{"compound": "reaction H2O* + O* → 2 OH* on Ni/Si-terminated NiSi(111) precovered with 13.0 O per nm²", "system": "supercell area of 1.16 nm²", "method": "RPBE//rev-vdW-DF2", "remark": "the surface itself rearranges; the layer rearranges into a lower form than its reference; an adsorbed state may be short-lived; the layer has a lower arrangement that the search missed; may include a further rebuilding of the surface; the products may have a lower form, or attract; the top lies below the separated reactants or products", "reverse activation barrier from the separately adsorbed products [eV]": -0.63}
{"compound": "CH3CH2I* → CH2CH2I* + H* on Ru(0001) already carrying 9.8 × 10¹⁴ CO/cm²", "system": "supercell area of 1.02 nm²", "method": "r2SCAN+rVV10//rev-vdW-DF2", "remark": "the same calculation in rev-vdW-DF2 missed its lab check on clean surfaces' barriers; an adsorbed state may be short-lived; only an estimate, as no saddle converged; further bonds break past the saddle", "reverse activation barrier from the separately adsorbed products [eV]": 0.42}
{"compound": "reaction Si3H8* → SiH3SiH2* + SiH3* on Si-terminated PtSi(011) (axes b < a < c) precovered with 3.8 CH3 per nm²", "system": "supercell area of 1.58 nm²", "method": "RPBE//rev-vdW-DF2", "reverse activation barrier from the separately adsorbed products [eV]": 2.15, "transition-state energy referenced to the vapour-phase reactant [eV]": 1.26, "transition-state energy relative to that on the clean surface, both referenced to the gas phase [eV]": 0.12}
{"compound": "surface reaction SiH3CH3(a) → SiH2CH3(a) + H(a) on the Si termination of Mo3Si(110) in the presence of 17.7 preadsorbed Si atoms per nm²", "system": "supercell area of 1.35 nm²", "method": "optB88-vdW//rev-vdW-DF2", "remark": "the same calculation in rev-vdW-DF2 missed its lab check on clean surfaces' barriers; the surface itself rearranges; the layer rearranges into a lower form than its reference; the search may have missed a lower arrangement of the layer", "reverse activation barrier from the separately adsorbed products [eV]": 1.32}
{"compound": "reaction Si2H6* → 2 SiH3* on Ru/Si-terminated CsCl-type RuSi(110) precovered with 6.2 CO per nm²", "system": "supercell area of 0.97 nm²", "method": "r2SCAN+rVV10//rev-vdW-DF2", "remark": "the same calculation in rev-vdW-DF2 missed its lab check on clean surfaces' barriers", "reverse activation barrier from the separately adsorbed products [eV]": 2.39, "transition-state energy referenced to the vapour-phase reactant [eV]": -0.21, "transition-state energy relative to that on the clean surface, both referenced to the gas phase [eV]": 1.85}
{"compound": "the reaction SiH3Cl* → SiH2Cl* + H* on Co/Si-terminated CoSi(100) precovered with 1.9 (EtCp) per nm²", "system": "1.56 nm² cell", "method": "rev-vdW-DF2", "remark": "this method missed its lab check on clean surfaces' barriers", "reverse activation barrier from the separately adsorbed products [eV]": 0.48, "transition-state energy referenced to the vapour-phase reactant [eV]": -1.17}
{"compound": "SiH2Cl2(ads) → SiH2Cl(ads) + Cl(ads) on NiSi2(111) (Si termination, Ni precoverage 15.6 nm⁻²)", "system": "supercell area of 1.15 nm²", "method": "r2SCAN+rVV10//rev-vdW-DF2", "remark": "the same calculation in rev-vdW-DF2 missed its lab check on clean surfaces' barriers", "reverse activation barrier from the separately adsorbed products [eV]": 0.45, "transition-state energy referenced to the vapour-phase reactant [eV]": -2.03}
{"compound": "SiH3Cl(ads) → SiH2Cl(ads) + H(ads) on TiSi2(111) (C54 phase, Si termination, I precoverage 5.9 nm⁻²)", "system": "supercell area of 1.36 nm²", "method": "rev-vdW-DF2", "remark": "this method missed its lab check on clean surfaces' barriers; the surface itself rearranges; the layer has a lower arrangement that the search missed; the saddle has no imaginary mode on a rigid slab; the layer rearranges into a higher form than its reference, and a lower one may exist", "reverse activation barrier from the separately adsorbed products [eV]": 0.53}
{"compound": "the reaction HI* → H* + I* on Ir(111) precovered with 7.8 CO per nm²", "system": "1.03 nm² cell", "method": "r2SCAN+rVV10//rev-vdW-DF2", "remark": "the same calculation in rev-vdW-DF2 missed its lab check on clean surfaces' barriers; the layer rearranges into a higher form than its reference, and a lower one may exist; the saddle is mainly another motion than the bond's breaking", "reverse activation barrier from the separately adsorbed products [eV]": 1.88}
{"compound": "splitting of adsorbed H2 into 2 adsorbed hydrogen atoms on the molybdenum (321) surface bearing 2.4 acetylacetonate groups per square nanometer", "system": "1.67 nm² cell, acac: acetylacetonate", "method": "RPBE//rev-vdW-DF2", "reverse activation barrier from the separately adsorbed products [eV]": 1.19, "transition-state energy referenced to the vapour-phase reactant [eV]": -0.05}
{"compound": "CH3OH* → CH2OH* + H* on Rh(211) already carrying 2.8 × 10¹⁴ CH2CHCH2/cm²", "system": "supercell area of 1.07 nm²", "method": "RPBE//rev-vdW-DF2", "reverse activation barrier from the separately adsorbed products [eV]": 0.72, "transition-state energy relative to that on the clean surface, both referenced to the gas phase [eV]": 0.68}
{"compound": "reaction Rh(CH2CHCH2)* → Rh* + CH2CHCH2* on Al/Rh-terminated RhAl(110) precovered with 3.0 Cl per nm²", "system": "supercell area of 1.01 nm²", "method": "optB88-vdW//rev-vdW-DF2", "remark": "the same calculation in rev-vdW-DF2 missed its lab check on clean surfaces' barriers; DFT didn't follow the whole path", "reverse activation barrier from the separately adsorbed products [eV]": 0.83, "transition-state energy relative to that on the clean surface, both referenced to the gas phase [eV]": 0.00}